DFT results

With r2SCAN, we obtain for ZrTi$_2$Ni$_2$Pd$_2$As$_4$ (Pm) a resistivity × MFP, worst axis of 123 ×10⁻¹⁶ Ω m².
Calculations on Nb2AuAl (I4/mmm) with r2SCAN yield a resistivity × MFP, worst axis of 15.4 ×10⁻¹⁶ Ω m².
With r2SCAN, we obtain for La3CuAg2 (Cmmm) a resistivity × MFP, worst axis of 16.8 ×10⁻¹⁶ Ω m².
Calculations on BiCrSe2 (R-3m) with r2SCAN+rVV10 yield a resistivity × MFP, worst axis of 597 ×10⁻¹⁶ Ω m².
Calculations on Zr$_2$CuIn (I4/mmm) with r2SCAN yield a resistivity × MFP, worst axis of 21.7 ×10⁻¹⁶ Ω m².
With r2SCAN, we obtain for NbPd$_5$As (P4/mmm) a resistivity × MFP, worst axis of 36.1 ×10⁻¹⁶ Ω m² and a current spin polarisation P of 12 %.
Calculations on Pd$_5$ZnSb (P4/mmm) with r2SCAN yield a resistivity × MFP, worst axis of 17.6 ×10⁻¹⁶ Ω m².
Calculations on Ba$_4$Cu$_3$Au (Pmm2) with r2SCAN yield a resistivity × MFP, worst axis of 32.9 ×10⁻¹⁶ Ω m².